Simulation summary

According to HSE06, Bi2GaO5 [Cc] has a computed band gap of 2.5 eV.
At the r²SCANh level, Ca7CrSi8Te8O48 [C2] shows a computed band gap of 2.4 eV.
According to HSE06, TaSi15C16 [Cm] has a computed band gap of 0.5 eV.
At the r²SCANh level, Ca7CdGe16O40 [Cm] shows a computed band gap of 4.6 eV.
At the r²SCAN+rVV10 level, Ti10Ga3Sb3 [P-62m] shows a computed band gap of 0.0 eV.
According to HSE06, TlY3O6 [Ia-3] has a computed band gap of 2.8 eV.
At the HSE06 level, Cu12PtO4(PO4)3 [Cm] shows a computed band gap of 0.0 eV.
At the HSE06 level, CuInTeS [I212121] shows a computed band gap of 0.8 eV.
At the DD-r²SCANH with spin-orbit coupling level, LiAgTiF6 [P321] shows a computed band gap of 6.4 eV.
At the HSE06 level, Ag2PbHgSe2S2 [C2] shows a computed band gap of 0.1 eV.
At the HSE06+D3 level, ThTe2Br2 [C2/m] shows a computed band gap of 0.6 eV.
At the r2SCAN level, CuSe6Br2 [P-1] shows a computed band gap of 0.6 eV.
At the r²SCANh level, Ba8Zn15GeO24 [Fmm2] shows a computed band gap of 1.9 eV.
At the HSE06 with spin-orbit coupling level, BaGa2I6 [R3] shows a computed band gap of 3.3 eV.
According to HSE06, SnSb2Te3 [P3m1] has a computed band gap of 0.1 eV.
According to DD-RSH-CAM with spin-orbit coupling, Dion–Jacobson perovskite RbSr2Nb3O10 has a computed band gap of 4.2 eV.